gaseous GeCl2(NCMe), NCMe: acetonitrile by PBE0-D3(BJ) → molecular dipole 7.49 D, energy of the highest occupied molecular orbital -7.07 eV, theoretical ε_LUMO − ε_HOMO 6.24 eV, E_ZPVE 127.8 kJ mol⁻¹, standard-state entropy at 298 K 421 J/(mol K), harmonic ν̃ of the most intense IR band 345 cm-1
gas-phase reaction NbHCl4 → NbCl3 + HCl by ωB97M-V (remark: not checked against measurements; spin-contaminated; the products need a change of spin) → ΔH‡ (298 K), one step 160.7 kJ mol⁻¹, Gibbs free energy of activation at 298 K and 1 bar (one step) 153 kJ mol⁻¹, Gibbs free energy of activation at 500 K and 1 bar (one step) 150 kJ mol⁻¹, Gibbs free energy of activation at 700 K and 1 bar (one step) 148 kJ mol⁻¹, entropy of activation at 298 K and 1 bar (one step) 24 J/(mol K)
a-SiO2 surface, OH coverage 4.1 nm⁻², reaction O-H* + SiMe3(OMe) → O-SiMe2(OMe)* + CH4 (first ligand exchange), 1.45 nm² surface cell by transition-state theory on r2SCAN+rVV10 (remark: this method missed its lab check on barriers; a higher saddle may lie on the way; one patch of a glass that a learned potential made; the reference surface relaxed to a lower form) → log10(k/s⁻¹) from the adsorbed state at 100 °C -11.3, log10(k/s⁻¹) from the adsorbed state at 200 °C -6.4, log10(k/s⁻¹) from the adsorbed state at 300 °C -3.2, log10(k/s⁻¹) from the adsorbed state at 400 °C -0.9
conversion of adsorbed CH3C(C)CH3 and adsorbed oxygen into adsorbed CH3C(C)CH2 and adsorbed OH on Ru(0001) by optB88-vdW//rev-vdW-DF2 (remark: the same calculation in rev-vdW-DF2 missed its lab check) → activation energy relative to the separately adsorbed reactants 1.34 eV
unsupported 2-cation-layer (001) slab cleaved from ferroelectric o-ZrO2 (Pca21), polar axis [001], 2 H2O added to each side of the 27 Å² surface cell, positive and negative refer to the as-cut polarization by r2SCAN+rVV10 (remark: not checked against measurements; the film left that phase as it relaxed, and what it became depends on the search) → mean cation–O bond length for 3-coordinate O on the positively polarized surface 2.10 Å, average Bader charge of 3-fold coordinated O on the positive polar surface -1.31 e, avg. OH–cation bond length (CN 2, positive polar face) 2.21 Å, ⟨q_Bader⟩ for OH coordinated by 2 cations on the positive polar face -0.70 e
cubic W (Im-3m), substitutional Zn dopant (Zn_W) by RPBE + defect scattering theory (remark: spin-orbit coupling would change it) → dρ_0/dc (c → 0) 7.90 μΩ cm per at.%
bare Mo(110) surface, reaction C2H3O* → CH3* + CO* at a full inhibitor layer of acetic acid (bound by AcOH → C2H3O* + O* + ½ H2; 3.9 per nm²), 1.54 nm² supercell by r2SCAN+rVV10 → transition-state distance of the cleaved C-C bond 2.16 Å, lower bound on ν_imag of the transition state 341 cm-1, zero-point correction to the energy barrier (ΔZPE‡) -0.07 eV
bare NiSi(010), in the setting Pnma, whose b is the shortest axis, Si atom (in Br3Si; bonded to 3 Br, and to Si of the surface) of reacted SiBr4 (split into Br3Si (on Ni and Si) and Br (on Si)), coverage 0.89 per nm² by PBEsol ΔSCF on r2SCAN+rVV10 geometries (remark: not checked against measurements; the thin slab distorts; the surface is metastable, as it has a lower form; other products may be lower) → Si 2p3/2 CLS relative to Si coordinated to 4 Br in an isolated SiBr4 molecule, with the pre-adsorption surface work function added -3.09 eV
atomic Cl adsorbed on Si-terminated HfSi(210) (axes b < c < a) by rev-vdW-DF2 → shortest Cl–Hf bond length between adsorbate and surface 2.37 Å
monoclinic ZnGaInO4 (P2/m), Zn-Zn pair (Zn_Ga–Zn_Ga), Ga and Zn ordered in rows, charge 0, spin 1, about C2h symmetry, nucleus: Ga with 5 O at 1.86 to 2.20 Å, 3.8 Å from the atom with the most spin, mean of 4 alike by DD-PBE0 on HSE06 geometries → nuclear quadrupole coupling constant (NQCC) of gallium-69 13.2 MHz, integrated spin magnetization in the atom's Voronoi volume 0.000 electrons
Al (Fm-3m), cleavage through a sheet of interstitial H in the (111) plane, 14.52 H per nm² or 1 per primitive cell of the plane, neutral cell, cut between atomic planes 2.30 Å apart by r2SCAN+rVV10 on r2SCAN geometries (remark: not checked against measurements; the guests by themselves already part the crystal) → energy per unit cross-sectional area to cleave into two relaxed surfaces 1.324 J/m^2
bare Cu(111) surface, reaction [C4H9O3P]H* + RuCp2 → [C4H9O3P]Ru(C5H5)* + CpH (RuCp2 = bis(cyclopentadienyl)ruthenium) at a full inhibitor layer of butylphosphonic acid (bound by BuPO3H2 → PC4H10O3* + ½ H2; 5.4 per nm²), less one molecule per cell,, 1.48 nm² supercell by rev-vdW-DF2//r2SCAN+rVV10 (remark: not checked against measurements; a higher saddle may lie on the way; from a constrained structure, not a true saddle; the reference layer relaxed to a lower form) → apparent barrier (transition state vs. separated reactants) 3.13 eV, reaction barrier from the adsorbed state 3.54 eV